Task: estimate the DFT-r2SCAN result for a Zn atom (bonded to 4 O; 2.49 Å from the defect) at an O vacancy (charge 0; the missing O was bonded to 2 In and 1 Ga; nearest metals In at 1.5 Å, Ga at 1.7 Å, Zn at 2.5 Å, In at 2.7 Å and Ga at 3.0 Å) in underdense amorphous InGaZnO4 of density 4.75 g/cm³ (remark: not checked against measurements; a learned potential made the glass; includes a lasting rearrangement of the glass; with the core hole its sign may differ).
Answer: initial-state Zn 1s binding-energy shift (relative to its element's mean in the defect-free film) -0.44 eV and initial-state Zn 1s binding-energy shift (relative to the same atom without the defect) 0.20 eV

Task: estimate the DFT-r2SCAN result for the (100) surface of HfO2 (space group Pca21) (polar orthorhombic structure, axes b < c < a, 15.7 Å slab, cut between atomic planes 0.17 Å apart, with O outermost on both sides, reconstructed in a cell of 7.13 × 7.13 Å, on one of the slab's two faces, for the O atom 0.05 Å below the outermost atom) (remark: may depend on the slab's thickness; not fully relaxed).
Answer: Bader charge -1.28 e and shortest O-Hf distance 1.98 Å

Task: estimate the r2SCAN on HSE06 geometries result for a vacancy of O next to interstitial H in ZrSiO4 (space group I41/amd) (charge 0, spin 1/2, about Cs symmetry, nucleus: O with 1 Si at 1.63 Å and 2 Zr at 2.18 to 2.20 Å, 2.18 Å from the atom with the most spin) (remark: this charge is never the stable one).
Answer: net spin on the atom (in its Voronoi cell) 0.041 electrons

Task: estimate the r2SCAN+rVV10 on rescaled rev-vdW-DF2 geometries result for indiffusion of atomic hydrogen at the cobalt/silicon-terminated CoSi2(110) surface (the most weakly bound atom of an adsorbed layer of 9.9 H atoms/nm² (8 per cell), with the others left on the surface, from its most stable site up to 2.15 Å deep to that 2.15 to 4.3 Å deep) (remark: not checked against measurements).
Answer: overall barrier (without zero-point energy) 0.23 eV

Task: estimate the DFT (LDA) result for polar o-Hf0.5Zr0.5O2 with 12.5% of the cations replaced by Sc and 3.12% of the O sites left vacant as compensation ((001) film at 0% biaxial strain, one quasi-random Hf14Zr14Sc4O62 cell, uniform polarization reversal through the tetragonal structure) (remark: not checked against measurements).
Answer: switching barrier 20.4 meV per formula unit, energy of the reversed state relative to the start, with the dopants left in place 9.8 meV per formula unit and spontaneous polarization (half the charge switched along c) 41.5 μC/cm²

Q: What does HSE06 ΔSCF on r2SCAN+rVV10 geometries give for a C atom (in C4H8O; bonded to 2 H and 2 C; one of 2 alike) of reacted butanal (inserted into a surface Si-N bond) on amorphous Si3N4 with 4.3 NH2 and 4.3 NH per nm² (coverage 0.86 per nm²) (remark: not checked against measurements; one small patch, and a learned potential made the glass; the surface is metastable, as it has a lower form; other products may be lower)?
A: The core-level C 1s binding-energy shift (relative to C bonded to 2 H and 2 C in gaseous butanal, a mean over 2 such atoms) is -1.93 eV.

Q: What does HISS give for substitutional F on the O site in amorphous Ga-Zn-O (Ga:Zn = 1:2) (mean over sites) (remark: a learned potential made the glass; not checked against measurements)?
A: The Fermi level, counted upwards from the conduction band minimum, at which the ion takes two electrons and parts into a neutral O vacancy and a distant ion (charge +1) is -0.06 eV.

Q: What does B2GP-PLYP-D3(BJ)//ωB97X-D3(BJ) give for the gas-phase dissociation Co(MeCp)(C4H6) → Co(C4H6) + MeCp (ligand: butadiene) (remark: not checked against measurements; the double hybrid and the other functionals disagree; a ground state's spin is unsure)?
A: The bond dissociation energy at 0 K is 5.47 eV.

Q: What does r2SCAN+rVV10//rev-vdW-DF2 give for the sublimation 1/3 Al3(C6H18PSi2)3H6(s) → AlC6H20PSi2(g) (C6H18PSi2 has SMILES C[Si](C)(C)[P-][Si](C)(C)C) (molecular crystal, space group P63) (remark: the same calculation in rev-vdW-DF2 missed its lab check on differences between like compounds)?
A: The static sublimation energy (no vibrations) is 187.1 kJ/mol and the sublimation enthalpy at 298 K is 180.9 kJ/mol.

Q: What does RPBE//rev-vdW-DF2 give for SiHI2* dissociation to SiI2* + H* over Si-precovered, Si-terminated Mo3Si(110) (11.8 adatoms/nm²) (1.35 nm² cell) (remark: not checked against measurements; the surface itself rearranges; an adsorbed state may be short-lived)?
A: The reaction energy (each species adsorbed separately) is -0.19 eV.

Task: estimate the binary-encounter-Bethe (BEB) theory on G0W0 levels//ωB97X-D3(BJ) result for gaseous HfClBr3 (name: tribromochlorohafnium) (remark: not checked against measurements).
Answer: total electron-impact ionization cross section at 100 eV 18.5 Å², total electron-impact ionization cross section at 200 eV 14.0 Å², total electron-impact ionization cross section at 500 eV 7.88 Å² and total electron-impact ionization cross section at 1000 eV 4.70 Å²

Q: What does ωB97M-V/SMD//B3LYP-D4 give for the attack of H3PO4(aq) that breaks the Si–N bond of Si(NH2)2(OH)-NHSiH3 (a cluster representing silicon nitride) (1 further explicit water, etchant at 1 mol/L, an alternative to the lowest path found, associative path) (remark: this method missed its lab check; the vibrations don't confirm a saddle; ωB97M-V's Si-N barriers are far below those from measured etch rates)?
A: The Gibbs energy barrier at 25 °C (largest rise from the reactants or any minimum reached first) is 40.8 kJ/mol.